Calculated properties

Q: What does optB86b-vdW give for the (0 0 1) surface plane of HfMoGe (Pnma, No. 62) (4.1-Å-thick slab) (remark: doubtful: it includes the strain energy of another functional's geometry)?
A: The surface energy per unit area is 2.4 J/m^2.

Q: What does r²SCAN give for the (1 1 0) surface plane of NbVMn₂ (P4/mmm, No. 123) (6.2-Å-thick slab) (remark: doubtful)?
A: The surface energy per unit area is 2.0 J/m^2.

Task: estimate the N12 result for the (0 0 1) surface plane of Nb₂Cu (P4/nmm, No. 129) (9.0-Å-thick slab) (remark: doubtful: it includes the strain energy of another functional's geometry).
Answer: surface energy per unit area 3.0 J/m^2

Q: What does LDA give for Sn₃Ge₅S₃Te₅ (Pm, No. 6) (remark: doubtful: it includes the strain energy of another functional's geometry)?
A: The E_form is -0.2 eV per atom.

Task: estimate the PBEsol result for Sr₂HfZrO₆ (P4/m, No. 83).
Answer: calculated band gap 3.4 eV

Q: What does r²SCAN give for La₂Pd₃InSn₄ (P4̄m2, No. 115)?
A: The unit-cell parameter a is 4.532 Å and the length of lattice vector c is 11.50 Å.

Q: What does PET-OMAD-S (machine-learned potential) give for the (0 0 1) surface plane of ScZr₂Co (Pnma, No. 62) (8.5-Å-thick slab)?
A: The surface energy per unit area is 1.6 J/m^2.

Task: estimate the r²SCAN result for the (11-20) surface of Cd3HgS2Te2 (P3m1) (10.9 Å film).
Answer: calculated band gap 1.4 eV

Q: What does PBEsol give for the (0 1 0) surface plane of Ba₃LaO₄ (C2/m, No. 12) (5.7-Å-thick slab)?
A: The electronic DOS in a window of about ±0.2 eV centered on the Fermi energy is 0.288 states/eV per atom.

Q: What does WC give for CaRh₂GaGe (I4mm, No. 107)?
A: The electronic DOS in a window of about ±0.2 eV centered on the Fermi energy is 0.422 states/eV per atom.

Task: estimate the r²SCAN result for elemental tin (P4₃2₁2, No. 96).
Answer: median ħω of optical transitions 1.765 eV

Q: What does rVV10 give for a neutral Te-on-W antisite in NbWS3Te (Pm) (36-atom cell, from the pure elements)?
A: The defect formation enthalpy ΔH_f is 3.4 eV.

Task: estimate the HSE06 result for ordered Na₀.₇₅Li₀.₂₅S (C222, No. 21) (remark: doubtful).
Answer: harmonic mean of the directional hole effective masses 1.059 m₀

Q: What does SevenNet-0 (machine-learned potential) give for Li₃Ce₂C₄O₁₂F (P6₃/mmc, No. 194)?
A: The E_form is -2.2 eV per atom.

Task: estimate the r²SCAN result for TiGaAl (I4₁/amd, No. 141).
Answer: E_form -0.5 eV per atom

Q: What does r²SCAN give for the (1 1 0) surface plane of Sc₂Ag₂Al (Cmmm, No. 65) (8.4-Å-thick slab)?
A: The surface energy per unit area is 1.5 J/m^2.